Calculations on the reaction Mo((CH3)3CN)(N(CH3)2)* → Mo((CH3)3CN)* + N(CH3)2* on Si-terminated Mo3Si(110) with optB88-vdW//rev-vdW-DF2 (remark: the same calculation in rev-vdW-DF2 missed its lab check) yield an E_TS − E_IS, with the adsorbed reactant as initial state of 1.03 eV.

Calculations on iodoethane adsorbed on methylated amorphous SiO2 with 2.8 Si-CH3/nm² and 1.4 OH/nm² (model of SiOCH) (1.45 nm² surface unit cell) with rev-vdW-DF2//r2SCAN+rVV10 (remark: not checked against measurements; one patch of a glass that a learned potential made; the slab may have a lower form) yield an adsorption energy of the intact molecule, negative when bound of -0.53 eV.

With rev-vdW-DF2, we obtain for the elementary step cyclo[CCCHCHCHCH]* + O* -> cyclo[CCCCHCHCH]* + OH* on the Ir(111) surface (remark: this method missed its lab check) an E_act vs. separately adsorbed reactants of 1.62 eV.

With ωB97M-V//ωB97X-D3(BJ), we obtain for the gas-phase dissociation Ni(CO)3(thf)⁺ → Ni(CO)2(thf) + CO⁺ (thf: tetrahydrofuran) (remark: not checked against measurements; the double hybrid and the other functionals disagree) an energy of dissociation at 0 K of 8.68 eV.

With TASK on r2SCAN geometries, we obtain for Be-substituted InP (F-43m, In-site dopant fraction 6.25%, dopant concentration 1.2×10²¹ cm⁻³) (periodically repeated neutral impurity, at the pure host's r2SCAN+rVV10 lattice constants, SOC not included) (remark: not checked against measurements) a hole Fermi energy E_v − E_F of the undoped host at equal hole density in the rigid-band approximation of 0.286 eV and a density of states at E_F with the host bands unperturbed and E_F shifted to give the same hole concentration of 6.8e+21 per eV per cm³.

With r²SCAN, we obtain for Mg incorporated on the Sc sublattice in L12 scandium trialuminide (remark: not checked against measurements) a relaxation volume of 1.2 Å^3, a biaxial strain coefficient of the formation energy, (001) plane, tensile strain positive of -11 meV/% and a dE_f/dε (uniaxial stress ∥ [100], tensile ε > 0) of -5 meV/%.

With r²SCAN, we obtain for Ti incorporated on the Al sublattice in aluminium nitride (AlN) (q = +1) a minimum principal value of the onsite force-constant tensor Φ_ii of the titanium atom of 25.4 eV/Å², a middle eigenvalue of the on-site force-constant matrix of Ti of 31.7 eV/Å² and an on-site spring constant k_max of titanium in the direction of greatest stiffness of 31.7 eV/Å².

With r²SCAN, we obtain for the C_i–Cl_Cu defect pair in copper (Cu) in Fm-3m, no. 225 (108-site supercell, pair separation 3.93 Å, 1 common host neighbor, C coordinated by 6 Cu) an off-center displacement of Cl of 0.18 Å.

Calculations on an O atom (bonded to 1 In and 2 Ga; 2.85 Å from the defect) at an O vacancy (charge +2; the missing O was bonded to 2 In and 2 Ga; nearest metals In at 2.2 Å, Ga at 2.2 Å, Ga at 2.3 Å, In at 2.4 Å and In at 3.0 Å) in amorphous mixed oxide of indium, gallium and zinc in the atomic proportions 3:2:1 with HSE06 on r2SCAN geometries (remark: such values missed their lab check; a learned potential made the glass; includes a lasting rearrangement of the glass) yield a C_Q (e²qQ/h) of ¹⁷O of 4.58 MHz.

With r2SCAN+rVV10, we obtain for the band of the twist of CH2 bonded to C and N (mixed with the wag of CH2 bonded to C and N; the higher in wavenumber of 2 such; 3 modes per cell) at the reacting site after the step Hf(NEtMe)4 → Hf(NEtMe)3* + NEtMe* on bare beta-Si3N4 (0001) (1.5 nm² supercell) (remark: the product may have lower forms) a relative contribution of the named vibration to the band of 49 %.

With r2SCAN+rVV10, we obtain for AlMe3 adsorbed on bare monoclinic HfO2(-111) (coverage 0.76 per nm², intact) a Bader net charge on the adsorbed molecule or its fragments of 0.13 e and an adsorption-induced vacuum level shift of 0.23 eV.

With PBE0-D3(BJ)//ωB97X-D3(BJ), we obtain for dissociative ionization of gaseous BCl2(OH) into BCl(OH) + Cl⁺ + 2 e⁻ by electron impact (remark: not checked against measurements) a thermodynamic threshold (T = 0 K) of 18.04 eV.

Calculations on the reactant complex of the gas-phase protolysis Pt(acac)2 + HCl → Pt(acac)Cl + Hacac (singlet; Hacac: acetylacetone (enol), acac: acetylacetonate) with ωB97X-D3(BJ) yield a Pt–O distance (bond broken in the reaction) of 1.99 Å, a Mayer bond order for the platinum–oxygen bond that undergoes cleavage in the reaction of 1.16, a H–Cl distance (bond broken in the reaction) of 1.30 Å, a Mayer bond order for the hydrogen–chlorine bond that undergoes cleavage in the reaction of 0.93, a distance between the Pt and Cl atoms that become bonded in the reaction of 4.52 Å and a Mayer bond order for the platinum–chlorine bond established in the course of the reaction of 0.00.

With rev-vdW-DF2 on r2SCAN+rVV10 geometries, we obtain for the reaction Si-N + NH3 → Si-NH2 + H-N of one molecule with one Si-N bond in Hf2Si2O5N2 in the amorphous state (one typical site, r(Si–N) = 1.69 Å, CN of attacked Si = 2 O + 2 N, CN of leaving N = 3 Si, θ(Si–N–Si) = 120°, 151° from the reacting bond) (remark: the same calculation in r2SCAN+rVV10 missed its lab check on reaction energies; a learned potential made the glass; other bonds change too; the search is unsure in glasses with a metal; the attacked bond doesn't fully break) an energy change on reaction, starting from the free gas and the gas-free glass (negative when favoured) of 1.20 eV.

With RPBE, we obtain for 9R elemental lithium in R-3m, no. 166 an a-axis length of the hexagonal cell of 3.099 Å and a lattice parameter c (hexagonal setting) of 22.781 Å.

With ωB97X-D3(BJ), we obtain for the transition state of the gas-phase protolysis Si(CH3)3(N(CH3)2) + N2H4 → Si(CH3)3(NHNH2) + HN(CH3)2 (along the singlet reaction coordinate) an imaginary frequency ν‡ (absolute value) of 1061 cm^-1 and a Hirshfeld group charge Q of the atoms originating from the first reactant of 0.07 e.

With rev-vdW-DF2, we obtain for CH3CCHCCH3 adsorbed on Al/Rh-terminated RhAl(110) a net adsorbate charge (Bader partitioning of the electron density) of -0.31 e, a ΔΦ_ads at an area of 1.01 nm² per adsorbate of -0.61 eV and an upper end of the adsorbate's harmonic vibrational spectrum of 2987 cm^-1.

With optB88-vdW//rev-vdW-DF2, we obtain for the reaction NCH2CHN* → NCHCHN* + H* on Al/Ni-terminated NiAl(110) (remark: not checked against measurements) a surface reaction energy ΔE, each adsorbate in its own cell of -0.06 eV.

Calculations on PH3 adsorbed on buckled-dimer p(2×2) phase of the clean (100) face of germanium (1.28 nm² surface unit cell) with optB88-vdW//r2SCAN+rVV10 (remark: not checked against measurements) yield an adsorption energy of the intact molecule, negative when bound of -0.85 eV.

Calculations on a vacuum-separated Hf0.5Zr0.5O2 (111) slab containing 5 cation planes and constructed from the non-centrosymmetric orthorhombic structure (space group Pca2_1) (polar axis along c, alternating Hf and Zr planes, 1 H2O adsorbed per 45 Å² surface cell on each side) with PBEsol on r2SCAN+rVV10 geometries (remark: the same calculation in r2SCAN+rVV10 missed its lab check; includes the effect of the field from its faces' net charge) yield an average adsorption energy E_ads per H2O molecule, referenced to the clean slab (negative if favourable) of -1.587 eV.

Calculations on a 6-atom iridium nucleus on the clean MgO(100) surface (best structure from the search, no reaction with the substrate) with PBEsol (remark: the same calculation in r2SCAN+rVV10 missed its lab check; a larger cell may hold a lower, longer shape; the program warned about an electronic state) yield a single-atom removal energy, referenced to an isolated adatom on the surface of 4.60 eV.

Calculations on [WO2(H3SiO4)(OH)(H2O)2] dissolved in water (distorted octahedral, singlet, ligand bound by 1 O, protonated at O ×3; ligand, in any protonation state: silicate) with B3LYP-D4/C-PCM with no outer waters yield a r(W–O_lig) of 1.948 Å, a shortest bond length from W to oxo of 1.732 Å, a longest bond length from W to oxo of 1.738 Å, a W–O(hydroxo) bond length of 1.933 Å, a min. W–water bond length of 2.311 Å and a length of the longest tungsten–water bond of 2.404 Å.

With HSE06-D3(BJ)//r2SCAN+rVV10, we obtain for the reaction Zn (adatom) + Al (top layer) → Zn (top layer) + Al (adatom) (an adatom's exchange into the top layer) on clean AlN(11-20) surface (surface cell area 1.07 nm²) (remark: not checked against measurements) an energy of reaction of 2.52 eV and an E_rxn to the product, at the best site located of 1.95 eV.

Calculations on an In atom (bonded to 6 O; 3.94 Å from the defect) at an O vacancy holding one H (charge -1; as H on metal; the missing O was bonded to 2 In and 2 Zn; nearest metals Ga at 1.6 Å, In at 1.6 Å, Zn at 2.1 Å, Ga at 3.2 Å and Zn at 3.4 Å) in amorphous mixed oxide of indium, gallium and zinc in the atomic proportions 3:1:1 with r²SCAN (remark: such values missed their lab check, which had only other elements; a learned potential made the glass; it may ionize in a larger cell; metals trap two of the electrons, and in HSE06 such forms are almost never as stable as charge +1) yield a C_Q(¹¹⁵In) of -125 MHz and a quadrupole asymmetry parameter η of 0.77.